{"formula": "AgPd2Sn", "sg": "R3m", "xc": "PBE", "remark": "doubtful: it includes the strain energy of another functional's geometry", "formation energy [eV per atom]": -0.28}
{"formula": "Ti₃TaCo₁₂", "sg": "R-3m", "case": "+2.4% isotropic strain within the (0001) plane", "xc": "LDA", "volume [Å3/atom]": 11.1}
{"formula": "In₂NP", "sg": "Pmc2₁", "xc": "PBEsol", "lowest zone-centre optic mode frequency (negative when imaginary) [1/cm]": 58.32}
{"formula": "SrAgAs", "sg": "P6₃/mmc", "case": "ε_[1-100] = +2.4%, uniaxial", "xc": "LDA", "remark": "doubtful: differences from other cells or methods may come from unequal k-meshes, smearings or other settings", "lowest zone-centre optic mode frequency (negative when imaginary) [1/cm]": 40.74}